DFT results

HSE06 on r²SCAN geometries gives In replacing Si at an edge-type threading dislocation with an a-type Burgers vector in SiC (silicon carbide) (P6_3mc) (4H, Burgers vector b = 1/3⟨11-20⟩, dislocation line ∥ [0001], (1-100) glide plane, most stable core found, one defect every 10.1 Å along the dislocation) (remark: the same calculation in r2SCAN missed its lab check in Si; may not be converged with the cell's size; a better reconstructed core would probably bind less) a defect–dislocation interaction energy, attraction counted as positive, Fermi energy 0.97 eV above the valence band edge of 3.47 eV and a defect–dislocation interaction energy, attraction counted as positive, Fermi energy 1.89 eV above the valence band edge of 3.10 eV.
r²SCAN + T-matrix gives nitrogen on the oxygen site (N_O) in rutile tin dioxide (P4_2/mnm) (neutral charge state with 1 unpaired electron) (remark: not checked against measurements; leaves out scattering by the defect's spin or reorientation) a lowest resonance frequency in phonon scattering from the phase shifts, including broad resonances of 7.6 THz.
DFT-PBEsol predicts that Ce-doped tetragonal Hf0.5Zr0.5O2 (P42/nmc) with 12.5% of the cation sites substituted (0% biaxial strain relative to the polar phase's (111) plane, lowest-energy orientation for this phase, one Hf14Zr14Ce4O64 SQS cell) (remark: the same calculation in r2SCAN+rVV10 missed its lab check; the tetragonal cell is distorted, and is tetragonal only on average) has a film energy relative to the polar orthorhombic phase (Pca2_1) film of 25.7 meV per formula unit.
DFT-r2SCAN predicts that an O atom (bonded to 2 Ga and 1 Zn; 2.67 Å from the defect) at an O vacancy with one H 4.0 Å away (charge +1; as H on metal; the missing O was bonded to 3 Ga; the metals nearest to the vacant site are Ga at 1.7 Å, Ga at 2.1 Å, Ga at 2.4 Å, Ga at 3.0 Å and Ga at 3.4 Å) in amorphous GaZnO_x (Ga/Zn = 5/1) (remark: not checked against measurements; a learned potential made the glass; includes a lasting rearrangement of the glass; without the cell's charged background, about 0.2 eV higher per unit of positive charge; with the core hole its sign may differ) has an initial-state contribution to the O 1s binding energy shift from the average over O atoms in the defect-free film of 0.07 eV and an initial-state contribution to the O 1s binding energy shift, referenced to the same atom with no defect present of 0.01 eV.